## α-cristobalite SiO2(101) slab bearing 4.9 single silanols (≡Si-OH) per square nanometer of surface, band of the O-H stretch of weakly hydrogen-bonded OH bonded to Si (the lower in wavenumber of 2 such; one mode per cell) at the reacting site before the step O-H* + Ru(EtCp)(dmpd) → O-Ru(EtCp)* + Hdmpd (dmpd = 2,4-dimethylpentadienyl), cell area 1.6 nm²
rev-vdW-DF2 results
d_avg of the bonds involved in the stretching mode: 0.981 Å

## clean Si(001)-(2×1) surface, band of the antisymmetric Si-Cl stretch of Cl bonded to Si (2 modes per cell) at the reacting site after the step SiHCl3(g) → SiCl3* + H* (at the two atoms of one dimer (bare Si and bare Ge)), cell area 2.4 nm²
rev-vdW-DF2 results
remark: the product may have lower forms
d_avg of the bonds involved in the stretching mode: 2.066 Å